DFT results

compound & space group & theory & result & measured \\
\hline
CsThReN$_4$ & P2$_1$/m & r2SCAN shifted to the HSE06 gap & index of refraction at 589 nm for light polarized perpendicular to the ab-plane 2.19; n (E ∥ b, λ = 589 nm) 2.26; real part of the refractive index for E ∥ a at 589 nm 2.54 & - \\
Ba$_{2}$CuO$_{6}$H$_{6}$ & P2$_{1}$/c, no. 14 & r2SCAN shifted to the HSE06 gap & n (λ = 589 nm, E at 13° to a) 1.69; n (E ∥ b, λ = 589 nm) 1.70; n(589 nm) at 21° from c 1.72 & - \\
LiAc3Ti2O9 & P-3m1 & r2SCAN shifted to the HSE06 gap & ordinary refractive index at 589 nm 2.21; index of refraction along c at a wavelength of 589 nm 2.20 & - \\
Fe2WO6 & Pnnm & r2SCAN+U shifted to the HSE06 gap & real part of the refractive index for E ∥ a at 589 nm 2.37; n (E ∥ b, λ = 589 nm) 2.58; index of refraction along c at a wavelength of 589 nm 2.48 & - \\
HfPoSe$_4$ & P2/m & r2SCAN shifted to the HSE06 gap + SOC & refractive index (589 nm, nearly ⊥ bc plane) 3.49; n (E ∥ b, λ = 589 nm) 4.60; n(589 nm) at 3° from c 5.08 & - \\
Sr$_2$CaIrO$_6$ & I4/m & r2SCAN shifted to the HSE06 gap & ordinary refractive index at 589 nm 2.74; index of refraction along c at a wavelength of 589 nm 2.96 & - \\
Cd(SO$_2$)$_2$(AsF$_6$)$_2$ & Fdd2 & r2SCAN shifted to the HSE06 gap & real part of the refractive index for E ∥ a at 589 nm 1.55; n (E ∥ b, λ = 589 nm) 1.59; index of refraction along c at a wavelength of 589 nm 1.53 & - \\
MnFe$_3$(PO$_4$)$_4$ & Pmn2$_1$ & r2SCAN+U shifted to the HSE06 gap & real part of the refractive index for E ∥ a at 589 nm 1.88; n (E ∥ b, λ = 589 nm) 1.88; index of refraction along c at a wavelength of 589 nm 1.95 & - \\
KTe$_3$O$_6$F & R$\bar{3}$ & r2SCAN shifted to the HSE06 gap & ordinary refractive index at 589 nm 2.09; index of refraction along c at a wavelength of 589 nm 1.90 & - \\
Ba$_2$UNpO$_6$ & P$\bar{1}$ & r2SCAN+U shifted to the HSE06 gap & n(589 nm) at 20° from c 2.17; n (λ = 589 nm, E at 16° to a) 2.21; index of refraction at 589 nm along a principal axis tilted 22° from b 2.23 & - \\
CsTl$_2$LaBr$_6$ & R3 & r2SCAN shifted to the HSE06 gap + SOC & ordinary refractive index at 589 nm 1.90; index of refraction along c at a wavelength of 589 nm 1.87 & - \\
KOH & Cmc2$_1$ & r2SCAN shifted to the HSE06 gap & real part of the refractive index for E ∥ a at 589 nm 1.53; n (E ∥ b, λ = 589 nm) 1.56; index of refraction along c at a wavelength of 589 nm 1.55 & KOH (P21/m): refractive index 1.492 (at 589 nm, middle principal value); KOH (orthorhombic): refractive index 1.497 (at 589 nm, greatest principal value) \\
kremersite ((NH$_4$)$_2$FeCl$_5$·H$_2$O) & - & r2SCAN+U+rVV10 shifted to the HSE06 gap & real part of the refractive index for E ∥ a at 589 nm 1.84; n (E ∥ b, λ = 589 nm) 1.86; index of refraction along c at a wavelength of 589 nm 1.86 & refractive index 1.78 (at 589 nm, single value), refractive index 1.78 (at 589 nm) \\
FeThBr$_6$ & C2/c & r2SCAN+U+rVV10 shifted to the HSE06 gap & n(589 nm) at 11° from c 1.97; index of refraction at 589 nm along a principal axis tilted 35° from b 2.02; n (λ = 589 nm, E at 36° to a) 2.02 & - \\
HfZrO4 & I41md & r2SCAN shifted to the HSE06 gap & ordinary refractive index at 589 nm 2.20; index of refraction along c at a wavelength of 589 nm 2.10 & - \\
Cs$_2$Hg$_3$Cl$_8$ & C2/m & r2SCAN+rVV10 shifted to the HSE06 gap & n (λ = 589 nm, E at 29° to a) 1.70; n (E ∥ b, λ = 589 nm) 1.77; n(589 nm) at 45° from c 1.89 & - \\
RbK3S2 & Pmc21 & r2SCAN+rVV10 shifted to the HSE06 gap & real part of the refractive index for E ∥ a at 589 nm 1.89; n (E ∥ b, λ = 589 nm) 1.91; index of refraction along c at a wavelength of 589 nm 1.90 & - \\
zircon-type PbThV$_2$O$_8$ & I$\bar{4}$m2 & r2SCAN shifted to the HSE06 gap & ordinary refractive index at 589 nm 2.15; index of refraction along c at a wavelength of 589 nm 2.35 & - \\
MgCdTe2 & P3m1 & r2SCAN+rVV10 shifted to the HSE06 gap & ordinary refractive index at 589 nm 2.71; index of refraction along c at a wavelength of 589 nm 2.68 & - \\
NH$_4$Sn(SO$_4$)F & P2$_1$/c & r2SCAN+rVV10 shifted to the HSE06 gap & n (E ∥ b, λ = 589 nm) 1.67; n(589 nm) at 8° from c 1.72; refractive index (589 nm, nearly ⊥ bc plane) 1.73 & - \\
C$_{10}$H$_{13}$ClO$_2$ & P2$_1$ & r2SCAN+rVV10 shifted to the HSE06 gap & n (E ∥ b, λ = 589 nm) 1.66; refractive index (589 nm, nearly ⊥ bc plane) 1.75; n(589 nm) at 5° from c 1.86 & - \\
MnFe(BO3)2 & P-1 & r2SCAN+U shifted to the HSE06 gap & index of refraction at 589 nm along a principal axis tilted 49° from b 2.06; n(589 nm) at 23° from c 2.16; n (λ = 589 nm, E at 29° to a) 2.30 & - \\
LaCuTa$_2$O$_7$Cl & P4/mmm & r2SCAN shifted to the HSE06 gap & ordinary refractive index at 589 nm 2.19; index of refraction along c at a wavelength of 589 nm 2.13 & - \\
RbFe$_2$SnBr$_8$ & P1 & r2SCAN+U+rVV10 shifted to the HSE06 gap & n (λ = 589 nm, E at 48° to a) 2.23; index of refraction at 589 nm along a principal axis tilted 29° from b 2.27; n(589 nm) at 23° from c 2.29 & - \\